Calculated properties

Calculations on NiAu3 (space group C2/m) with DFT-HSE06 yield a density of states within about 0.4 eV of the Fermi level of 0.317 states/eV per atom. Calculations on a neutral Ga vacancy (site 1 of 3) in Sr2ZnGa4Al3 (space group P-4m2) (30-atom cell) with DFT-HSE06 yield a density of states within about 0.4 eV of the Fermi level of 0.244 states/eV per atom. Calculations on a neutral Ni-on-Cu antisite defect (Ni$_{\mathrm{Cu}}$) (next to 8 Al, 5 Cu and 1 Ni) in PtNi$_{2}$Cu$_{3}$Al$_{6}$ (space group No. 99) (periodic cell with 48 atoms) with OFR2 yield a density of states within about 0.4 eV of the Fermi level of 0.262 states/eV per atom. Calculations on a neutral missing Sc atom (v$_{\mathrm{Sc}}$) (8-fold site) in Sc$_{4}$Pt$_{2}$PdAg (space group No. 166) (periodic cell with 32 atoms) with r2SCAN+D3(BJ)-ATM yield a density of states within about 0.4 eV of the Fermi level of 0.598 states/eV per atom. Calculations on a neutral missing Ti atom (v$_{\mathrm{Ti}}$) (site 1 of 2) in Ti$_{6}$CO$_{2}$ (space group No. 58) (periodic cell with 36 atoms) with SOGGA yield a density of states within about 0.4 eV of the Fermi level of 0.766 states/eV per atom. Calculations on Hf incorporated on the Nb sublattice (Hf$_{\mathrm{Nb}}$) in Nb$_{2}$CSi (space group No. 194) (1 out of 16) with MGGAC yield a density of states within about 0.4 eV of the Fermi level of 0.357 states/eV per atom. Calculations on Zr incorporated on the Ti sublattice (Zr$_{\mathrm{Ti}}$) in Ti$_{2}$CrCo (space group No. 225) (1 out of 16) with DFT-PBEsol yield a density of states within about 0.4 eV of the Fermi level of 1.072 states/eV per atom, a spin polarisation near the Fermi level of -25.85 % and a largest spin moment on one atom of 0.577 μB. With DFT-HSE06, we obtain for a neutral missing Sc atom (v$_{\mathrm{Sc}}$) in Sc$_{2}$GeTe (space group No. 166) (periodic cell with 28 atoms) a density of states within about 0.4 eV of the Fermi level of 0.252 states/eV per atom. With v2-sregTM, we obtain for Sc7BCl12 (space group R-3) a density of states within about 0.4 eV of the Fermi level of 0.459 states/eV per atom. With DFT-PBEsol, we obtain for As substituting for Mo (6-fold site) in Mo3B2 (space group P4/mbm) (1 in 18) a density of states within about 0.4 eV of the Fermi level of 0.510 states/eV per atom. Calculations on a neutral missing O atom (v$_{\mathrm{O}}$) (site 1 of 4) in Mg$_{7}$CuO$_{8}$ (space group No. 123) (periodic cell with 64 atoms) with DFT-PBEsol yield a density of states within about 0.4 eV of the Fermi level of 0.138 states/eV per atom. With HSE06+D3(BJ), we obtain for Cl substituting for S (site 4 of 4) in Pt5S4Se3Te3 (space group P1) (1 in 8) a density of states within about 0.4 eV of the Fermi level of 0.218 states/eV per atom. Calculations on Br incorporated on the S sublattice (Br$_{\mathrm{S}}$) (site 4 of 6) in ZrSnS$_{3}$Se (space group No. 8) (16.7% Br doping) with DFT-r2SCAN yield a density of states within about 0.4 eV of the Fermi level of 0.168 states/eV per atom. Calculations on MgPd$_{2}$Ga (space group No. 123) with r2SCAN+rVV10 yield a density of states within about 0.4 eV of the Fermi level of 0.385 states/eV per atom. With DFT-r2SCAN, we obtain for Sc$_{5}$PBi$_{3}$As (space group No. 44) a density of states within about 0.4 eV of the Fermi level of 0.215 states/eV per atom and an energy of mixing from Sc5PBi4 and Sc5PAs4 in the Immm structure of 15.53 meV/atom. With mBEEF, we obtain for TaSn$_{2}$PtSe$_{8}$ (space group No. 156) a density of states within about 0.4 eV of the Fermi level of 0.188 states/eV per atom. Calculations on Ca incorporated on the Nb sublattice (Ca$_{\mathrm{Nb}}$) in L12 NbRh$_{3}$ (25% Ca doping) with DFT (LDA) yield a density of states within about 0.4 eV of the Fermi level of 0.814 states/eV per atom. With AM05, we obtain for Ge incorporated on the Ga sublattice (Ge$_{\mathrm{Ga}}$) (5-fold site) in Ca$_{2}$Zn$_{4}$Ga$_{3}$Al (space group No. 21) (1 out of 9) a density of states within about 0.4 eV of the Fermi level of 0.307 states/eV per atom. With BEEF-vdW, we obtain for a neutral Ge-on-vanadium antisite defect (Ge$_{\mathrm{V}}$) (site 3 of 4) in V$_{6}$WGe (space group No. 38) (periodic cell with 32 atoms) a density of states within about 0.4 eV of the Fermi level of 1.006 states/eV per atom. With mBEEF, we obtain for a neutral missing Se atom (v$_{\mathrm{Se}}$) (next to 3 Ga and 3 In) in In$_{4}$GaTe$_{3}$Se$_{2}$ (space group No. 8) (periodic cell with 30 atoms) a density of states within about 0.4 eV of the Fermi level of 0.347 states/eV per atom. Calculations on Ta$_{3}$Cr$_{8}$Ga (space group No. 156) with BLYP yield a density of states within about 0.4 eV of the Fermi level of 0.847 states/eV per atom. With r2SCAN+SOC, we obtain for cobalt distannide (space group No. 140) a density of states within about 0.4 eV of the Fermi level of 0.512 states/eV per atom. Calculations on a neutral Li interstitial (Li$_{\mathrm{i}}$) in K$_{2}$MgCoH$_{6}$ (space group No. 147) (periodic cell with 30 atoms) with DFT-HSE06 yield a density of states within about 0.4 eV of the Fermi level of 0.193 states/eV per atom. With SCAN+rVV10, we obtain for Hf incorporated on the Ta sublattice (Hf$_{\mathrm{Ta}}$) in TaNbV$_{2}$N$_{4}$ (space group No. 187) (1 out of 4) a density of states within about 0.4 eV of the Fermi level of 0.318 states/eV per atom. With DFT (LDA), we obtain for α-tin(II) oxide (space group No. 129) a density of states within about 0.4 eV of the Fermi level of 0.057 states/eV per atom. With SG4, we obtain for Mg substituting for Ti in rock-salt TiC (space group Fm-3m) (1 in 27) a density of states within about 0.4 eV of the Fermi level of 0.201 states/eV per atom. Calculations on a neutral C vacancy in HfRu3C (space group Pm-3m) (40-atom cell) with DFT-HSE06 yield a density of states within about 0.4 eV of the Fermi level of 0.253 states/eV per atom. Calculations on a neutral missing Nb atom (Va$_{\mathrm{Nb}}$) in NbVP (space group No. 157) (periodic cell with 27 atoms) with HSE03 yield a density of states within about 0.4 eV of the Fermi level of 0.613 states/eV per atom. With WC, we obtain for Pb incorporated on the Si sublattice (Pb$_{\mathrm{Si}}$) (next to 4 Mn and 1 Si) in MnFeSi$_{4}$ (space group No. 123) (1 out of 36) a density of states within about 0.4 eV of the Fermi level of 0.510 states/eV per atom, a spin polarisation near the Fermi level of -8.59 % and a largest spin moment on one atom of 0.699 μB. Calculations on Th$_{7}$Te$_{12}$ (space group No. 174) with DFT-HSE06 yield a density of states within about 0.4 eV of the Fermi level of 0.254 states/eV per atom. With TM, we obtain for CeSeF (space group No. 129) a density of states within about 0.4 eV of the Fermi level of 1.164 states/eV per atom, a spin polarisation near the Fermi level of 97.24 % and a largest spin moment on one atom of 0.964 μB. With DFT-HSE06, we obtain for AuNiBi$_{2}$ (space group No. 164) a density of states within about 0.4 eV of the Fermi level of 0.369 states/eV per atom.